DFT (r2SCAN) gives Ba3Co2Sn7 (space group Cmmm) an orbital-resolved DOS at EF for Ba 5d (eV⁻¹ per Ba atom) of 0.37, an orbital-resolved DOS at EF for Co 3d (eV⁻¹ per Co atom) of 1.06, an orbital-resolved DOS at EF for Sn 5s (eV⁻¹ per Sn atom) of 0.058 and an orbital-resolved DOS at EF for Sn 5p (eV⁻¹ per Sn atom) of 0.45.
DFT (r2SCAN) predicts that the Y-Zr-Ir compound Y3ZrIr8 (space group R3m, no. 160) has an orbital-resolved DOS at EF for Y 4d (eV⁻¹ per Y atom) of 0.33, an orbital-resolved DOS at EF for Zr 4d (eV⁻¹ per Zr atom) of 0.53 and an orbital-resolved DOS at EF for Ir 5d (eV⁻¹ per Ir atom) of 0.43.
DFT (r2SCAN) gives Bi2O5B (space group Cmc21, no. 36) an orbital-resolved DOS at EF for Bi 6s (eV⁻¹ per Bi atom) of 0.20, an orbital-resolved DOS at EF for Bi 6p (eV⁻¹ per Bi atom) of 0.025, an orbital-resolved DOS at EF for B 2p (eV⁻¹ per B atom) of 0.011 and an orbital-resolved DOS at EF for O 2p (eV⁻¹ per O atom) of 0.34.
DFT (r2SCAN) predicts that the Hf-Fe-Ga compound Hf6FeGa2 (space group P-62m, no. 189) has an orbital-resolved DOS at EF for Hf 5d (eV⁻¹ per Hf atom) of 1.09, an orbital-resolved DOS at EF for Fe 3d (eV⁻¹ per Fe atom) of 0.86, an orbital-resolved DOS at EF for Ga 4s (eV⁻¹ per Ga atom) of 0.019 and an orbital-resolved DOS at EF for Ga 4p (eV⁻¹ per Ga atom) of 0.28.
DFT (r2SCAN) gives the Sr-Ru-Ga compound Sr2RuGa2 (space group C2/m, no. 12) an orbital-resolved DOS at EF for Sr 4d (eV⁻¹ per Sr atom) of 0.47, an orbital-resolved DOS at EF for Ru 4d (eV⁻¹ per Ru atom) of 0.98, an orbital-resolved DOS at EF for Ga 4s (eV⁻¹ per Ga atom) of 0.045 and an orbital-resolved DOS at EF for Ga 4p (eV⁻¹ per Ga atom) of 0.58.
DFT (r2SCAN) gives terbium iron boride (Tb3FeB7) (space group Cmcm, no. 63) an orbital-resolved DOS at EF for Tb 5d (eV⁻¹ per Tb atom) of 0.33, an orbital-resolved DOS at EF for Fe 3d (eV⁻¹ per Fe atom) of 0.41 and an orbital-resolved DOS at EF for B 2p (eV⁻¹ per B atom) of 0.068.
DFT (r2SCAN) gives magnesium rhodium gallium germanide (Mg2Rh4GaGe) (space group P4/mmm, no. 123) an orbital-resolved DOS at EF for Rh 4d (eV⁻¹ per Rh atom) of 0.27, an orbital-resolved DOS at EF for Ga 4s (eV⁻¹ per Ga atom) of 0.031, an orbital-resolved DOS at EF for Ga 4p (eV⁻¹ per Ga atom) of 0.11, an orbital-resolved DOS at EF for Ge 4s (eV⁻¹ per Ge atom) of 0.025 and an orbital-resolved DOS at EF for Ge 4p (eV⁻¹ per Ge atom) of 0.13.
DFT (r2SCAN) predicts that TaPd7 (space group I4/mmm) has an orbital-resolved DOS at EF for Ta 5d (eV⁻¹ per Ta atom) of 0.29 and an orbital-resolved DOS at EF for Pd 4d (eV⁻¹ per Pd atom) of 0.27.
DFT (r2SCAN) gives the W-Mn-Rh compound WMnRh2 (space group I4/mmm, no. 139) an orbital-resolved DOS at EF for W 5d (eV⁻¹ per W atom) of 0.60, an orbital-resolved DOS at EF for Mn 3d (eV⁻¹ per Mn atom) of 0.50 and an orbital-resolved DOS at EF for Rh 4d (eV⁻¹ per Rh atom) of 0.29.
DFT (r2SCAN) gives scandium rhodium antimonide (ScRh2Sb2) (space group Pmmn, no. 59) an orbital-resolved DOS at EF for Sc 3d (eV⁻¹ per Sc atom) of 0.45, an orbital-resolved DOS at EF for Rh 4d (eV⁻¹ per Rh atom) of 0.52, an orbital-resolved DOS at EF for Sb 5s (eV⁻¹ per Sb atom) of 0.043 and an orbital-resolved DOS at EF for Sb 5p (eV⁻¹ per Sb atom) of 0.37.
DFT (r2SCAN) predicts that the Y-Pt-Ga compound Y3Pt2Ga9 (space group Immm, no. 71) has an orbital-resolved DOS at EF for Y 4d (eV⁻¹ per Y atom) of 0.52, an orbital-resolved DOS at EF for Pt 5d (eV⁻¹ per Pt atom) of 0.17, an orbital-resolved DOS at EF for Ga 4s (eV⁻¹ per Ga atom) of 0.034 and an orbital-resolved DOS at EF for Ga 4p (eV⁻¹ per Ga atom) of 0.16.
DFT (r2SCAN) gives copper manganese gallium selenide (Cu2MnGaSe4) (space group I-4, no. 82) an orbital-resolved DOS at EF for Cu 3d (eV⁻¹ per Cu atom) of 0.51, an orbital-resolved DOS at EF for Mn 3d (eV⁻¹ per Mn atom) of 0.22, an orbital-resolved DOS at EF for Ga 4s (eV⁻¹ per Ga atom) of 0.009, an orbital-resolved DOS at EF for Ga 4p (eV⁻¹ per Ga atom) of 0.031 and an orbital-resolved DOS at EF for Se 4p (eV⁻¹ per Se atom) of 0.42.
DFT (r2SCAN) predicts that the Y-Al compound Y5Al (space group Cmmm, no. 65) has an orbital-resolved DOS at EF for Y 4d (eV⁻¹ per Y atom) of 1.10 and an orbital-resolved DOS at EF for Al 3p (eV⁻¹ per Al atom) of 0.30.
DFT (r2SCAN) predicts that the Ni-Zn compound Ni5Zn4 (space group I4/mmm, no. 139) has an orbital-resolved DOS at EF for Ni 3d (eV⁻¹ per Ni atom) of 0.78 and an orbital-resolved DOS at EF for Zn 3d (eV⁻¹ per Zn atom) of 0.012.
r2SCAN+rVV10 predicts that dysprosium antimonide (DySb) (space group Pm-3m, no. 221) has an orbital-resolved DOS at EF for Dy 5d (eV⁻¹ per Dy atom) of 0.57, an orbital-resolved DOS at EF for Sb 5s (eV⁻¹ per Sb atom) of 0.011 and an orbital-resolved DOS at EF for Sb 5p (eV⁻¹ per Sb atom) of 0.31.
DFT (r2SCAN) gives Sc5Pt4In (space group P4/mmm) an orbital-resolved DOS at EF for Sc 3d (eV⁻¹ per Sc atom) of 0.58, an orbital-resolved DOS at EF for Pt 5d (eV⁻¹ per Pt atom) of 0.24, an orbital-resolved DOS at EF for In 5s (eV⁻¹ per In atom) of 0.029 and an orbital-resolved DOS at EF for In 5p (eV⁻¹ per In atom) of 0.32.
DFT (r2SCAN) gives the Ca-La-Zn compound CaLa5Zn4 (space group P4/mmm, no. 123) an orbital-resolved DOS at EF for Ca 3d (eV⁻¹ per Ca atom) of 0.35, an orbital-resolved DOS at EF for La 5d (eV⁻¹ per La atom) of 1.31, an orbital-resolved DOS at EF for La 4f (eV⁻¹ per La atom) of 0.11 and an orbital-resolved DOS at EF for Zn 3d (eV⁻¹ per Zn atom) of 0.018.
DFT (r2SCAN) gives the U-Co compound U6Co (space group I4/mcm, no. 140) an orbital-resolved DOS at EF for U 6d (eV⁻¹ per U atom) of 0.30, an orbital-resolved DOS at EF for U 5f (eV⁻¹ per U atom) of 1.43 and an orbital-resolved DOS at EF for Co 3d (eV⁻¹ per Co atom) of 0.55.
DFT (r2SCAN) predicts that La4GeCBi (space group Cmcm) has an orbital-resolved DOS at EF for La 5d (eV⁻¹ per La atom) of 0.65, an orbital-resolved DOS at EF for La 4f (eV⁻¹ per La atom) of 0.079, an orbital-resolved DOS at EF for Ge 4s (eV⁻¹ per Ge atom) of 0.007, an orbital-resolved DOS at EF for Ge 4p (eV⁻¹ per Ge atom) of 0.13, an orbital-resolved DOS at EF for C 2p (eV⁻¹ per C atom) of 0.082 and an orbital-resolved DOS at EF for Bi 6s (eV⁻¹ per Bi atom) of 0.006.
DFT (r2SCAN) predicts that the Y-Al compound YAl (space group Cmcm, no. 63) has an orbital-resolved DOS at EF for Y 4d (eV⁻¹ per Y atom) of 0.77 and an orbital-resolved DOS at EF for Al 3p (eV⁻¹ per Al atom) of 0.23.
r2SCAN+U predicts that AgCuRhO4 (space group Imma) has an orbital-resolved DOS at EF for Ag 4d (eV⁻¹ per Ag atom) of 0.39, an orbital-resolved DOS at EF for Cu 3d (eV⁻¹ per Cu atom) of 0.12, an orbital-resolved DOS at EF for Rh 4d (eV⁻¹ per Rh atom) of 1.12 and an orbital-resolved DOS at EF for O 2p (eV⁻¹ per O atom) of 0.34.
DFT (r2SCAN) predicts that the Pd-Au-Sn compound Pd5AuSn3 (space group P63/mcm, no. 193) has an orbital-resolved DOS at EF for Pd 4d (eV⁻¹ per Pd atom) of 0.21, an orbital-resolved DOS at EF for Au 5d (eV⁻¹ per Au atom) of 0.071, an orbital-resolved DOS at EF for Sn 5s (eV⁻¹ per Sn atom) of 0.051 and an orbital-resolved DOS at EF for Sn 5p (eV⁻¹ per Sn atom) of 0.33.
DFT (r2SCAN) gives Y2Pd3ZnGe4 (space group P-4m2) an orbital-resolved DOS at EF for Y 4d (eV⁻¹ per Y atom) of 0.39, an orbital-resolved DOS at EF for Pd 4d (eV⁻¹ per Pd atom) of 0.18, an orbital-resolved DOS at EF for Zn 3d (eV⁻¹ per Zn atom) of 0.012, an orbital-resolved DOS at EF for Ge 4s (eV⁻¹ per Ge atom) of 0.028 and an orbital-resolved DOS at EF for Ge 4p (eV⁻¹ per Ge atom) of 0.30.
DFT (r2SCAN) gives the V-Cr-Fe compound V2Cr8Fe (space group C2/m, no. 12) an orbital-resolved DOS at EF for V 3d (eV⁻¹ per V atom) of 0.54, an orbital-resolved DOS at EF for Cr 3d (eV⁻¹ per Cr atom) of 0.29 and an orbital-resolved DOS at EF for Fe 3d (eV⁻¹ per Fe atom) of 0.80.
DFT (r2SCAN) predicts that Ca2Pt6AsP (space group Pmmn) has an orbital-resolved DOS at EF for Ca 3d (eV⁻¹ per Ca atom) of 0.13, an orbital-resolved DOS at EF for Pt 5d (eV⁻¹ per Pt atom) of 0.28, an orbital-resolved DOS at EF for As 4s (eV⁻¹ per As atom) of 0.033, an orbital-resolved DOS at EF for As 4p (eV⁻¹ per As atom) of 0.35 and an orbital-resolved DOS at EF for P 3p (eV⁻¹ per P atom) of 0.26.
DFT (r2SCAN) predicts that the Mg-Ni-Ga compound Mg3Ni6Ga2 (space group Im-3m, no. 229) has an orbital-resolved DOS at EF for Ni 3d (eV⁻¹ per Ni atom) of 0.56, an orbital-resolved DOS at EF for Ga 4s (eV⁻¹ per Ga atom) of 0.061 and an orbital-resolved DOS at EF for Ga 4p (eV⁻¹ per Ga atom) of 0.28.
DFT (r2SCAN) gives the Sr-Mg-Ir-Ga compound Sr2MgIr3Ga4 (space group P-4m2, no. 115) an orbital-resolved DOS at EF for Sr 4d (eV⁻¹ per Sr atom) of 0.38, an orbital-resolved DOS at EF for Ir 5d (eV⁻¹ per Ir atom) of 0.54, an orbital-resolved DOS at EF for Ga 4s (eV⁻¹ per Ga atom) of 0.068 and an orbital-resolved DOS at EF for Ga 4p (eV⁻¹ per Ga atom) of 0.51.
DFT (r2SCAN) predicts that La2Pd5 (space group Cccm) has an orbital-resolved DOS at EF for La 5d (eV⁻¹ per La atom) of 0.45, an orbital-resolved DOS at EF for La 4f (eV⁻¹ per La atom) of 0.034 and an orbital-resolved DOS at EF for Pd 4d (eV⁻¹ per Pd atom) of 0.10.
DFT (r2SCAN) predicts that the Cu-Au compound CuAu7 (space group Fm-3m, no. 225) has an orbital-resolved DOS at EF for Cu 3d (eV⁻¹ per Cu atom) of 0.065 and an orbital-resolved DOS at EF for Au 5d (eV⁻¹ per Au atom) of 0.087.
DFT (r2SCAN) predicts that the Au-Zn-Ga compound Au6Zn2Ga (space group C2/m, no. 12) has an orbital-resolved DOS at EF for Au 5d (eV⁻¹ per Au atom) of 0.086, an orbital-resolved DOS at EF for Zn 3d (eV⁻¹ per Zn atom) of 0.006, an orbital-resolved DOS at EF for Ga 4s (eV⁻¹ per Ga atom) of 0.14 and an orbital-resolved DOS at EF for Ga 4p (eV⁻¹ per Ga atom) of 0.37.
DFT (r2SCAN) gives the La-Co-Ga compound La2Co5Ga4 (space group Fmmm, no. 69) an orbital-resolved DOS at EF for La 5d (eV⁻¹ per La atom) of 0.35, an orbital-resolved DOS at EF for La 4f (eV⁻¹ per La atom) of 0.050, an orbital-resolved DOS at EF for Co 3d (eV⁻¹ per Co atom) of 0.32, an orbital-resolved DOS at EF for Ga 4s (eV⁻¹ per Ga atom) of 0.027 and an orbital-resolved DOS at EF for Ga 4p (eV⁻¹ per Ga atom) of 0.22.
DFT (r2SCAN) gives the Sr-Ir-In compound SrIrIn (space group C2/m, no. 12) an orbital-resolved DOS at EF for Sr 4d (eV⁻¹ per Sr atom) of 0.40, an orbital-resolved DOS at EF for Ir 5d (eV⁻¹ per Ir atom) of 0.74, an orbital-resolved DOS at EF for In 5s (eV⁻¹ per In atom) of 0.061 and an orbital-resolved DOS at EF for In 5p (eV⁻¹ per In atom) of 0.57.